When rock-salt NaCl (Fm-3m) is calculated with DFT (r2SCAN), the incompressibility is 28 GPa. Experimentally, it has a bulk modulus of 24.7 GPa (cubic, from single-crystal elastic constants).
We ran r2SCAN+DMFT on the frontier bands at 600 K with U = 3.1 eV and J = 0.32 eV on Dy2Mo2O7 pyrochlore (u: 3.1, j: 0.32, bands: r2scan, kelvin: 600) (remark: 4f moments left out) and found that its instantaneous local magnetic moment along one axis from DMFT on the frontier bands is 1.97 μB.
When alpha-quartz SiO2 (P3221) is calculated with diffusion Monte Carlo on cohesion (with LDA's fixed nodes), the cohesive energy E_coh from diffusion quantum Monte Carlo is 6.56 eV per atom. Measurements on SiO2 (P3221) find a cohesive energy of 6.41 eV per atom (α-quartz).
When Y3NiSn2 (Pnma) is calculated with DFT (r2SCAN), the shear modulus G is 37 GPa and the elastic modulus is 95 GPa.
When Fe5B3 (I4/mcm) is calculated with DFT (r2SCAN), the mass density is 7.22 g/cm3, the energy relative to the most stable decomposition products is 12 meV atom⁻¹, the cohesive energy is 5.48 eV per atom and the DOS(EF) is 0.46 per eV per atom.
When PbTe2 (I4/mcm) is calculated with r2SCAN+rVV10, the magnetization M is 0.0 μB per atom.
When Ga8O5(BO4)(BO3)3 (Cm) is calculated with DFT (r2SCAN), the mass density is 4.35 g/cm3, the energy relative to the most stable decomposition products is 31 meV atom⁻¹ and the cohesive energy is 5.51 eV per atom.
When NaYO2 (C2/c) is calculated with hybrid DFT (HSE06), the computed minimum direct band gap is 5.99 eV.
When MnAlB (C2/m) is calculated with DFT (r2SCAN), the formation energy is -0.2 eV per atom.
When alpha-MnMoO4 is calculated with r2SCAN+U+rVV10, the mass density is 4.19 g/cm3 and the energy relative to the most stable decomposition products is 48 meV atom⁻¹. As measured, it has a density of 4.05 g/cm³ (α, 297 K, pycnometry).
When NaSbI4 (P2/c) is calculated with derived from diffusion Monte Carlo on cohesion (with LDA's fixed nodes) and from the RPA on formation and cohesion (on r2SCAN's orbitals), the amount by which the random phase approximation underestimates the cohesive energy is 0.14 eV per atom.
We ran DFT (r2SCAN) on MgGeTeO6 (P-31c) and found that its incompressibility is 138 GPa.
When HfMoSb4 (Cm) is calculated with r2SCAN+rVV10, the incompressibility is 101 GPa.
We ran DFT (r2SCAN) on the (100) MgBeSi2As4 surface (I-4) and found that its ionisation energy is 4.9 eV.
When Al2SiTe (P-3m1) is calculated with DFT (r2SCAN), the formation energy is -0.2 eV per atom.
When CaNiGeN (P4/nmm) is calculated with DFT (r2SCAN), the shear modulus G is 55 GPa and the elastic modulus is 142 GPa.